Calculated properties

We ran r2SCAN+rVV10+SOC on Hf_Ta (site 1 of 3) in Nb₅Ta₃C₄ (No. 156) (substituted fraction x = 1/12) (remark: doubtful: it includes the strain energy of another functional's geometry) and found that its substitution energy is -0.07 eV.
When Ni_Co× (next to 11 Co and 1 Ni) in NiCo₈ (No. 139) (27-atom cell, Co-rich growth conditions) is calculated with SevenNet-0 (machine-learned potential), the defect formation energy is 0.03 eV.
We ran DFT-HSE06 on Cu_Zn (site 1 of 2) in SnZn₂SiAs₄ (No. 82) (substituted fraction x = 1/8) and found that its computed widest gap near the Fermi level is 1.171 eV and its computed gap between filled and empty levels is 0.000 eV.
We ran DFT-HSE06 on Sn substituting for As (next to 4 Ga) in In2Ga3As2Sb3 (Cm) (1 in 6) and found that its computed widest gap near the Fermi level is 0.305 eV and its computed gap between filled and empty levels is 0.000 eV.
We ran DFT-PBEsol on Cᵢ× in InZnFe₆N₂ (No. 225) (40-atom host supercell, chemical potentials taken from the elemental phases) and found that its defect formation energy is 2.35 eV.
When Ti_Pb× (site 2 of 3) in TiZr₂Pb₃O₉ (No. 156) (30 atoms per supercell) is calculated with DFT-PBEsol, the net spin moment of the cell is 2 μB and the largest spin moment on one atom is 0.942 μB.
When a (001) slab of PtS₂ (platinum disulphide) (No. 227) (10.0 Å thick) is calculated with TPSS (remark: doubtful: it includes the strain energy of another functional's geometry), the surface energy is 0.80 J/m2.
When Sn₂PbCaS₄ (No. 74) is calculated with MACE-MPA-0 (machine-learned potential), the bulk modulus is 56 GPa.
We ran MS-B86bl on Va_Bi× in Bi₂CdK₄ (No. 166) (28-atom host supercell, chemical potentials taken from the elemental phases) (remark: doubtful: it includes the strain energy of another functional's geometry) and found that its defect formation energy is 1.65 eV.
When the NiAs-type titanium(II) selenide(112̄0) surface (5.0 Å thick) is calculated with r2SCAN+SOC, the work function is 3.85 eV.
When Zr_Ag in L12 AgPt₃ (substituted fraction x = 1/8) is calculated with HISS, the density of states within about 0.4 eV of the Fermi level is 0.600 states/eV per atom.
When I_Te in PtTe (No. 166) (substituted fraction x = 1/26) is calculated with PET-OMat-S (machine-learned potential) (remark: doubtful: it includes the strain energy of another functional's geometry), the substitution energy is 0.39 eV.
We ran DFT-PBEsol on Al substituting for In in BaCu2InS4 (I-42m) (1 in 4) and found that its density of states within about 0.4 eV of the Fermi level is 0.348 states/eV per atom.
We ran SOGGA on Rh₄FeSi₂ (No. 166) and found that its net moment is 0.58 μB/atom.
We ran DFT-HSE06 on Pt₁₀Mn₂AsP (No. 139) and found that its density of states within about 0.4 eV of the Fermi level is 0.333 states/eV per atom, its spin polarisation near the Fermi level is 11.68 % and its largest spin moment on one atom is 4.426 μB.
When a two-dimensional crystal of ThOHCl (No. 166) (3 layers thick) is calculated with HISS, the mean electron mass is 2.65 m_e.
When the Li₂Ba₂SbBi(112̄0) surface (No. 187) (4.9 Å thick) is calculated with DFT (LDA), the electron affinity is 2.40 eV.
We ran vdW-DF-cx on Ir8AgPtCu2 (Imm2) and found that its volume is 14.2 Å³/atom.
We ran r2SCAN-L on Au_Ag in TaAgS₃ (No. 63) (substituted fraction x = 1/6) and found that its density of states within about 0.4 eV of the Fermi level is 0.041 states/eV per atom.
We ran DFT-HSE06 on a (112̄0)-oriented film of InAuSc (thickness ≈ 9 Å) and found that its density of states within about 0.2 eV of the Fermi level is 0.614 states/eV per atom.
We ran HISS+SOC on the SnPb₂SeTe₂(112̄0) surface (No. 156) (6.7 Å thick) and found that its electron affinity is 4.03 eV.
We ran rMS-RPBEl on Ca_Y× in YCaBa₂Te₄ (No. 10) (32-atom host supercell, chemical potentials taken from the elemental phases) (remark: doubtful: it includes the strain energy of another functional's geometry) and found that its defect formation energy is -0.64 eV.
We ran DFT-PBEsol on Va_Pd× (site 1 of 5) in InPd₁₄Sb (No. 123) (32 atoms per supercell) (remark: doubtful: the average over energy may be far from the value at the Fermi level itself, and can even change the other way) and found that its density of states within about 0.4 eV of the Fermi level is 1.076 states/eV per atom.
When a neutral Li interstitial in AgCuAsO4 (I-4) (28-atom cell, from the pure elements) is calculated with r2SCAN+D4 (remark: doubtful: it includes the strain energy of another functional's geometry), the defect formation energy is -2.96 eV.
We ran DFT-HSE06 on Sb_S (site 5 of 5) in Zn₂Cd₄S₅Te (No. 1) (substituted fraction x = 1/10) and found that its computed gap between filled and empty levels is 0.000 eV.
We ran mBEEF on the Al₂MoW(110) surface (No. 99) (9.1 Å thick) and found that its density of states within about 0.2 eV of the Fermi level is 0.455 states/eV per atom.
When AlNi₁₂As₃ (No. 123) is calculated with DFT-PBEsol, the bulk modulus is 210 GPa.
We ran HSEsol+SOC on the (001) surface of Au2Cu (I4/mmm) (11.4 Å film) (remark: doubtful: it includes the strain energy of another functional's geometry) and found that its surface energy is 1.04 J/m2.
When Hfᵢ× in PdHf₆As₂ (No. 157) (27 atoms per supercell) is calculated with DFT-r2SCAN, the largest shift of a host atom is 4.205 Å.
When a neutral V vacancy (site 1 of 5) in V11Fe (C2/m) (24-atom cell) is calculated with DFT-r2SCAN, the density of states within about 0.4 eV of the Fermi level is 1.294 states/eV per atom.
When Re_Mo in Co₁₂Mo₂WTi (No. 187) (substituted fraction x = 1/6) is calculated with DFT-PBEsol, the substitution energy is 0.04 eV.
When the Ga₃In₂NiY₃(101̄0) surface (No. 189) (18.4 Å thick) is calculated with r2SCAN+rVV10, the density of states within about 0.2 eV of the Fermi level is 0.443 states/eV per atom.